Simulation summary

BeCN2 in I-4m2, 10 GPa by DFT (PBEsol) (remark: without LO-TO splitting) -> highest zone-center phonon frequency 2229 cm-1
Rb2PdH6 in Fm-3m, +1.6% strain along the [110] axis, no transverse cell relaxation by DFT (PBEsol) (remark: without LO-TO splitting) -> highest zone-center phonon frequency 1948 cm-1
KAlSi in P63/mmc by DFT-LDA (remark: without LO-TO splitting) -> highest zone-center phonon frequency 453 cm-1
ZrAgSn in I4mm by MACE-MPA-0 (machine-learned potential) (remark: without LO-TO splitting) -> highest zone-center phonon frequency 152 cm-1
molybdenum triselenide in P6322 by DFT (PBEsol) (remark: without LO-TO splitting) -> highest zone-center phonon frequency 280 cm-1
Te2SeSO8 in Cm, +2% biaxial strain in the (010) plane by DFT (PBEsol) (remark: without LO-TO splitting) -> highest zone-center phonon frequency 937 cm-1
Pd2PtAu in P4/mmm by HSE06 hybrid DFT (remark: without LO-TO splitting) -> highest zone-center phonon frequency 202 cm-1
NbZn2Ga in P4/mmm, [100] axis strained uniaxially by -2.25% by r2SCAN meta-GGA (remark: without LO-TO splitting) -> highest zone-center phonon frequency 261 cm-1
Ag2SiS2Te in Imm2 by PET-OMat-S (machine-learned potential) (remark: without LO-TO splitting) -> highest zone-center phonon frequency 523 cm-1
TaSi5Mo2Ru4 in I4/mmm by PET-OMAD-S (machine-learned potential) (remark: without LO-TO splitting) -> highest zone-center phonon frequency 397 cm-1
BeAg2TiSe4 in I-4, 1 GPa by CAM-B3LYP (remark: without LO-TO splitting) -> highest zone-center phonon frequency 446 cm-1
Zn6ZrO8 in Fm-3m by DFT (PBEsol) (remark: without LO-TO splitting) -> highest zone-center phonon frequency 622 cm-1
PbMnF6 in R-3 by MACE-MPA-0 (machine-learned potential) (remark: without LO-TO splitting) -> highest zone-center phonon frequency 531 cm-1
MgTlO6I in P312, at 16 GPa by r2SCAN meta-GGA (remark: without LO-TO splitting) -> highest zone-center phonon frequency 786 cm-1
Ba3La in P-6m2 by vdW-DF3-opt1 (remark: without LO-TO splitting) -> highest zone-center phonon frequency 96 cm-1
CoAl2Si in P63/mmc by r2SCAN meta-GGA (remark: without LO-TO splitting) -> highest zone-center phonon frequency 423 cm-1
Y2CBr2 in R-3m, +1.2% shear strain between [11-20] and [0001] by PET-MAD-S 1.6+D3(BJ) (machine-learned potential) (remark: without LO-TO splitting) -> highest zone-center phonon frequency 501 cm-1
Cs2Li2SSe in P4mm by DFT (PBEsol) (remark: without LO-TO splitting) -> highest zone-center phonon frequency 366 cm-1
NiAs-type SnCu, applied [0001]–[11-20] shear of +3% by optB88-vdW (remark: without LO-TO splitting) -> highest zone-center phonon frequency 193 cm-1
Ca5NbO6 in C2/m by PET-OMat-S (machine-learned potential) (remark: without LO-TO splitting) -> highest zone-center phonon frequency 429 cm-1
Cd3Zn3S4Se2 in P3m1 by Stillinger-Weber (force field) (remark: without LO-TO splitting) -> highest zone-center phonon frequency 442 cm-1
PtCu2Al in P4/mmm by DFT-LDA (remark: without LO-TO splitting) -> highest zone-center phonon frequency 292 cm-1
Y2LaCu in P4mm by DFT (PBEsol) (remark: without LO-TO splitting) -> highest zone-center phonon frequency 134 cm-1
Sc2HfIr2 in P-3m1, +1.5% uniaxial strain along [11-20] by r2SCAN meta-GGA (remark: without LO-TO splitting) -> highest zone-center phonon frequency 259 cm-1